DFT results

Crystal  System  Functional  Remark  Segregation energy from the film's middle (negative if favorable) [eV per Lu]
m-HfO2 (-111) slab in vacuum (P21/c, 6 cation layers)  unpassivated, 44 Å² cell containing 2 Lu_Hf and 1 oxygen vacancy, dopants in the first cation layer at the surface  PBEsol on r²SCAN+rVV10 geometries  the same calculation in r2SCAN+rVV10 missed its lab check  -0.860